InGaZnO4 (amorphous, low density, 5.24 g/cm³), O atom (bonded to 1 In, 1 Ga and 1 Zn; 3.31 Å from the defect) at interstitial H (charge -1; as H on metal; nearest metals Zn at 1.6 Å, Zn at 1.8 Å, Zn at 3.3 Å, Ga at 3.4 Å and Ga at 3.7 Å) by LAK on r2SCAN geometries (remark: such values missed their lab check; a learned potential made the glass; usually not the lowest form at this charge) => oxygen-17 quadrupolar coupling C_Q 4.32 MHz
alpha-quartz silica (#154), V_O–Mg_Si complex, charge state +1, total spin 1/2, approximate point group C1 by PBEsol on HSE06 geometries (remark: HSE06, which gave the structure, may spread the hole too far) => total spin population on the Mg atoms -0.01 electrons, total spin population on the O atoms 1.01 electrons, total spin population on the Si atoms -0.01 electrons